DFT results

When RbCuPu2S4 (rubidium copper plutonium sulfide) (Cmcm) is calculated with r²SCAN, the E(VB) − E(VB−1) in the spin channel of the valence-band maximum is 0.00 eV.